Simulation summary

tetragonal La3FeAl2O9 (space group #123), uniaxial strain ∥ [001]: -1% by DFT-PBEsol -> mean density of states in a window of roughly ±0.4 eV centred on E_F 0.191 states/eV per atom, spin polarization near E_F -62.05 %, maximum spin magnetic moment on a single atom 2.208 μ_B, energy difference ΔE with respect to the unstrained lattice 1.146 meV per atom, uniaxial stress (+ tensile, − compressive) -3.062 GPa
monoclinic W3TiS2Se6 (space group #6) by PBE+D3(BJ) -> mean Ti-site bond distance (CN = 6) 2.487 angstrom
BaCuSeF (space group P4/nmm) by DFT-HSE06 -> calculated smallest valence-to-conduction band gap at the same k-point 2.535 eV; vs measured: band gap = 3.0 eV (298 K, bulk sample, undoped)
CdSnS2 (space group R3m), +1.5% uniaxial strain along [1-100] by DFT (LDA) (remark: doubtful) -> electron effective mass 0.34 m0